Computed values

DFT (PBEsol) predicts that orthorhombic ZrVN2 (Pmm2) (on the lattice of NbVN2) has a calculated band gap of 0.00 eV. PET-OMat-S (machine-learned potential) gives cubic Be4PdZn (F-43m) a volume of 9.8 Å³/atom. DFT (PBE) predicts that tetragonal PtNi3Ge2Si2 (P4mm) has a volume of 13.4 Å³/atom. r2SCAN meta-GGA gives orthorhombic Fe4TeSO12 (Cmmm) a density of states within about 0.4 eV of the Fermi level of 0.259 states/eV per atom, a spin polarisation near the Fermi level of 23.46 % and a largest spin moment on one atom of 3.383 μB. DFT (PBE) gives BiSbAs2O10 (P-1) (-2% biaxial strain in the (100) plane) a longest distance from Bi to its first shell of neighbours of 2.175 Å and a strain normal to the (100) plane of 1.046 %. r2SCAN+rVV10 predicts that orthorhombic Ta2NbN3 (Ima2) has a density of states within about 0.4 eV of the Fermi level of 0.098 states/eV per atom. r2SCAN meta-GGA gives orthorhombic Sr3Mo2CoO9 (Cmcm) a calculated gap between filled and empty bands at the mesh's k-points, which can be wider than the band gap (0 if under 0.1 eV) of 0.00 eV. CHGNet 0.3.0 (machine-learned potential) predicts that fcc iridium (Fm-3m) has a longitudinal speed of sound in a polycrystal of 4.545 km/s, a transverse speed of sound in a polycrystal of 1.866 km/s and an elastic Debye temperature of 257.5 K. When it is measured, the longitudinal speed of sound is 5.38 km/s (298 K), the transverse speed of sound is 3050 m/s, or 3.05 km/s (fcc) and the Debye temperature is 425 K (fcc, 0 K). RPBE gives Li7SbO6 (R3) (+3.6% shear strain between [1-100] and [11-20]) an energy relative to the unstrained cell of 2.010 meV/atom and a shear stress of 1.639 GPa. DFT (PBEsol) gives tetragonal MnFePtNi9 (P4mm) (-1.6% biaxial strain in the (110) plane) a lattice constant a of 3.528 Å, a lattice constant c of 10.44 Å, a density of 10.67 g/cm³, a mean distance to the nearest neighbour of 2.445 Å, a shortest distance from Fe to its first shell of neighbours of 2.430 Å and a longest distance from Fe to its first shell of neighbours of 2.529 Å. DFT (PBE) gives ScGa2AlO6 (R3) (remark: doubtful: it includes the strain energy of another functional's geometry) a formation energy of -2.48 eV/atom. DFT (PBEsol) gives rhombohedral RuNiSi4 (R-3m) (at 5 GPa) a volume of 13.5 Å³/atom. DFT (PBE) predicts that Hf2SiN4 (I-42d) (+1.2% biaxial strain in the (001) plane) has a hole mass (harmonic mean over directions) of 0.951 m_e, an energy relative to the unstrained cell of 3.845 meV/atom and a mean in-plane stress, positive in tension of 4.243 GPa. DFT-LDA gives a freestanding sheet of Au2Te2Se a work function of 4.93 eV. rev-vdW-DF2 gives AlB2N3 (P3m1) (at 1 GPa) a lattice constant a of 2.642 Å, a lattice constant c of 16.28 Å, a density of 3.058 g/cm³, a mean distance to the nearest neighbour of 1.619 Å, a shortest distance from N to its first shell of neighbours of 1.525 Å and a longest distance from N to its first shell of neighbours of 1.857 Å. DFT-LDA gives orthorhombic ferrous selenide (Cmme) (+0.75% biaxial strain in the (001) plane) a density of states within about 0.4 eV of the Fermi level of 0.729 states/eV per atom and a largest spin moment on one atom of 1.685 μB. DFT (PBE) gives vacancy-ordered double perovskite rubidium hexachlorotellurate(IV) (-3.6% biaxial strain in the (001) plane) a mean electron effective mass of 0.63 m_e. DFT (PBEsol) predicts that monoclinic TiNb5W2C4 (Pm) (+1.6% uniaxial strain along [001]) has a longest distance from Nb to its first shell of neighbours of 2.233 Å and a mean transverse strain of -0.428 %. DFT-LDA gives monoclinic InGa3O6 (Cm) (-1% biaxial strain in the (010) plane) a mean electron effective mass of 0.20 m_e. DFT (PBEsol) predicts that cubic PtFe (Pm-3m) (on the lattice of CoFe) has a largest spin moment on one atom of 2.040 μB. Experimentally, unstrained PtFe (CuAuI type, P4/mmm) has an ordered moment of 2.8 μB (for Fe, 300 K, ordered, moment parallel to c, neutron diffraction). WC gives trigonal LaAl2ScO6 (P3m1) a formation energy of -3.02 eV/atom. DFT (PBEsol) predicts that orthorhombic Sn2HfTiO6 (Amm2) has a volume of 13.3 Å³/atom. PBE+U predicts that orthorhombic K5MnO4 (Pmn21) has a net magnetic moment of 0.40 μB/atom. DFT (PBEsol) predicts that hexagonal La8Te (P-62m) (+3% biaxial strain in the (11-20) plane) has a volume of 34.9 Å³/atom.